{"formula": "(10-11)-oriented O₆SnTi₂ surface", "sg": "P-31m", "xc": "r2SCAN meta-GGA", "ionization energy [eV]": 7.66}
{"formula": "(0001)-oriented SSb₂Te₂ surface", "sg": "R-3m", "xc": "r2SCAN+D4", "ionization energy [eV]": 5.00}